alpha-cristobalite SiO2 (101) surface carrying 4.9 × 10¹⁴ single silanols/cm², band of the O-H stretch of weakly hydrogen-bonded OH bonded to Si (the lower in wavenumber of 2 such; one mode per cell) at the reacting site before the step O-H* + Ru(EtCp)(dmpd) → O-Ru(dmpd)* + EtCpH (dmpd = 2,4-dimethylpentadienyl), computational cell 1.6 nm² in area | DFT (PBEsol) (remark: not checked against measurements; rough, from few k-points) | in-plane IR intensity per cell (x + y) 540 km/mol
H interstitial near the amorphous Al2O3/monolayer MoS2 interface, 0.4 Å into monolayer MoS2 from interface 2, bonded to 1 O in charge state +1 and to 1 Al in charge state -1 | TASK (remark: one site in one model; not converged with the cell's size; its depth differs with its charge; the same calculation in HSE06 missed its lab check) | spacing of the (q/q−1) and (q+1/q) charge transition levels, U_eff = ε(q/q−1) − ε(q+1/q), at q = 0 -3.40 eV